Calculated properties

Al (Fm-3m), cleavage through a sheet of Be on Al sites in the (111) plane, 3.63 Be per nm² or 1 per 4 primitive cells of the plane, neutral cell, cut between atomic planes 2.30 Å apart
functional: r²SCAN
remark: this method missed its lab check
change in relaxed work of separation per Be atom (bulk-to-surface segregation energy, negative if embrittling): 0.17 eV
relative shift of the relaxed separation work from the pure-crystal value: 5.4 %

cobalt metal (Co) (P6₃/mmc), cleavage fracture on a (0001) plane decorated with Be_Co substitutional defects, 4.78 Be atoms/nm² (1 per 4 primitive surface cells), charge-neutral supercell, cleaved between atomic layers 1.98 Å apart
functional: r²SCAN+rVV10 on rescaled PBEsol geometries
remark: the same calculation in PBEsol missed its lab check
change in relaxed work of separation per Be atom (bulk-to-surface segregation energy, negative if embrittling): -0.15 eV
relative shift of the relaxed separation work from the pure-crystal value: -2.3 %